Computed values

harmonic transition-state theory on rev-vdW-DF2 run on reaction of adsorbed NH3 with adsorbed oxygen to form adsorbed NH2 and adsorbed OH on Al/Cu-terminated η2-CuAl(001), with cell axes ordered b < c < a (remark: this method missed its lab check on barriers) finished: log10 of the reverse rate constant in s⁻¹ at 300 °C, per site at unit coverages = 10.8
r2SCAN+rVV10 on r2SCAN geometries run on initially clean Al(111) with 10.9 H atoms added per nm², recoil ejection of AlH from the surface, outward-normal kick to the whole AlH group, 3 Al-Al and 3 Al-H bonds to the surface, Al 1.58 Å below the highest atom, 0.83 nm² cell, 0 K (remark: the same calculation in r2SCAN missed its lab check on differences between elements' cohesive energies) finished: E_removal (neutral AlH to infinite separation, unrelaxed) = 4.81 eV
r²SCAN run on polar orthorhombic (Pca21) HfO2 with Sn on 6.25% of the cation sites, (111) film at +2% biaxial strain, one quasi-random Hf30Sn2O64 cell, uniform polarization reversal with the polar and spacer layers swapping roles (remark: not checked against measurements) finished: ferroelectric switching barrier = 23.1 meV per formula unit, energy difference between the reversed and initial states at fixed dopant positions = 0.0 meV per formula unit, switched charge density along c divided by two (P_s) = 41.7 μC cm⁻²
r²SCAN run on oxygen-doped silicon (Fd-3m) with a substitutional dopant concentration of 3.9×10²⁰ cm⁻³ (0.781 at.%), periodically repeated neutral impurities of C_2v symmetry, r2SCAN lattice of the pure host, spin-orbit coupling not included (remark: not checked against measurements) finished: calculated bandgap of the undoped material = 0.779 eV